Calculated properties

wurtzite AlN [P63mc], Be on Al's site, net spin 1 μB at charge 0 and 0 μB at charge -1 by HISS (remark: this method missed its lab check) → transition level above valence band (0/-1) 1.52 eV, transition level below conduction band (0/-1) 5.09 eV
zircon-type hafnium(IV) silicate, point defect Bi(Si) by HSE06 (remark: spin-orbit coupling matters here, and is left out; the host's gap may be too narrow; this method missed its lab check) → transition level above valence band (+1/0) 2.65 eV, transition level below conduction band (+1/0) 4.60 eV, transition level above valence band (0/-1) 3.07 eV, transition level below conduction band (0/-1) 4.17 eV, transition level above valence band (-1/-3) 6.40 eV, transition level below conduction band (-1/-3) 0.84 eV
Aurivillius-phase SrBi₂Ta₂O₉ [Cmc2₁], bismuth-site iridium by r²SCAN with HSE06 band edges (remark: spin-orbit coupling matters here, and is left out; less sure for a partly filled d or f shell; the host's gap is unsure) → transition level above valence band (+1/0) 1.99 eV, transition level below conduction band (+1/0) 1.78 eV
rhombohedral diantimony tritelluride [R-3m], point defect Br(Te), on the 3a site with 6 Sb neighbours at a mean 3.17 Å by DD-RSH-CAM + a hydrogenic model with r²SCAN's band mass (remark: an unsure finite-size correction; spin-orbit coupling matters here, and is left out; this method missed its lab check) → transition level above valence band (+1/0) 0.28 eV, transition level below conduction band (+1/0) 0.00 eV
monoclinic hafnium(IV) oxide, (Zr(Hf)–S(O)) defect complex, in its lowest form at each charge by r2SCAN (remark: its two charges lie on unlike sites or axes; not checked against measurements) → transition level above valence band (+2/0) 1.22 eV, pressure coefficient of the transition level's height above the valence band (+2/0) -10 meV/GPa, pressure coefficient of the transition level's depth below the conduction band (+2/0) 15 meV/GPa
B3 aluminum monophosphide, point defect Pt(Al) by G0W0@r²SCAN + r²SCAN relaxation energies (remark: spin-orbit coupling matters here, and is left out; less sure for a partly filled d or f shell; not converged with the cell's size; not checked against measurements) → transition level above valence band (+1/0) 0.88 eV
alpha-aluminum(III) oxide, (Cu(i)–C(O)) defect complex, in its lowest form at each charge by r2SCAN (remark: not checked against measurements) → transition level above valence band (0/-1) 4.36 eV, pressure coefficient of the transition level's height above the valence band (0/-1) 16 meV/GPa, pressure coefficient of the transition level's depth below the conduction band (0/-1) 34 meV/GPa
CaF2 [Fm-3m], Pb on Ca's site by G0W0@r²SCAN + r²SCAN relaxation energies (remark: spin-orbit coupling matters here, and is left out; an unsure finite-size correction; the host's gap may be too narrow; not converged with the cell's size; not checked against measurements) → transition level above valence band (-2/-3) 10.21 eV